Calculated properties

Calculations on the ordered Ta0.5Nb0.5C(010) surface (C2/m) (7.9 Å film) with GGA-PBE yield a mean density of states in a window of roughly ±0.2 eV centred on E_F of 0.502 states/eV per atom. Calculations on the (101) surface of TlGaTe2 (thallium gallium telluride) (I4/mcm) (7.9 Å film) with HSE06@PBE yield a computed E_g^dir of 1.637 eV. Calculations on AlB2 (aluminum diboride) (P6/mmm) with GGA-PBEsol yield a mean density of states in a window of roughly ±0.2 eV centred on E_F of 0.124 states/eV per atom. Calculations on the (10-10) surface of V2WC3 (P-62c) (8.5 Å film) with GGA-PBEsol yield a nearest-neighbor distance averaged over all atoms of 2.029 Å, a z_max − z_min of the slab's atomic positions of 6.915 Å and a minimum nearest-neighbour distance of 1.901 Å. Calculations on SnGe2SiO8 (Pmmm) with GGA-PBE (remark: doubtful: the cell and its end members may not have kept one structure) yield an energy relative to the composition-weighted average of Ge3SiO8 and Sn3SiO8 in their Pmmm forms of 58.55 meV/atom. With GGA-PBE, we obtain for a neutral Te vacancy (V_Te) in rock salt barium telluride (32-atom cell) (remark: doubtful: the moment doesn't fit the electron count, so bands are partly filled on this k-mesh) a computed widest DOS gap near the Fermi level E_F of 1.252 eV and a computed HOMO-LUMO gap of 0.000 eV. With LAK, we obtain for rucklidgeite (PbBi2Te4) (R-3m) an effective mass of electrons of 0.16 m_0. Calculations on the (110) surface of RhPt intermetallic (P4/mmm) (5.8 Å film) with LDA yield a mean density of states in a window of roughly ±0.2 eV centred on E_F of 1.823 states/eV per atom. Calculations on a Ge-for-Si substitution (Ge_Si) (site 2 of 4) in TiPt3Si4 (titanium platinum silicide) (Pm) (1 in 16) with GGA-PBE yield a mean density of states in a window of roughly ±0.4 eV centred on E_F of 0.505 states/eV per atom. With GGA-PBE, we obtain for spinel Co2S4Zn a density ρ of 4.632 g/cm^3, a nearest-neighbor distance averaged over all atoms of 2.277 Å, a cell parameter a of 9.631 Å and an average bond length from Zn to its 4 closest atoms of 2.351 Å. With PBE+D3(BJ), we obtain for a sheet of Ga2SeS (Cm) (2 layers) a cleaving energy of 0.30 J/m^2. Calculations on ordered In0.5Al0.25Ga0.25P0.75As0.25 (Cm) with GGA-PBE yield an average volume per atom of 24.2 Å³ per atom. Calculations on the (110) surface of SiO2 (I-4) (12.5 Å film) with HSE06@PBE yield an IP of 9.50 eV. Experimentally, SiO2 (amorphous) has an ionisation energy of 9.4 eV. With SevenNet-0+D3(BJ) (machine-learned potential), we obtain for neutral interstitial O (O_i) in ordered In0.6Al0.4P0.6As0.4 (Cm) (30-atom cell, from the pure elements) a defect formation energy of -1.32 eV. Calculations on the (100) surface of CoPdGe2 (cobalt palladium germanide) (Pmn21) (8.5 Å film) with GGA-PBEsol yield a mean density of states in a window of roughly ±0.2 eV centred on E_F of 0.616 states/eV per atom. With GGA-PBEsol, we obtain for Cd substituting for In (next to 1 As and 3 Sb) in In3PAsSb (P3m1) (1 in 12) a cell parameter a of 4.316 Å, a lattice parameter c of 10.82 Å, an average nearest-neighbor distance at the 4-coordinate dopant site of 2.704 Å and a relative change in volume per atom of -0.747 %.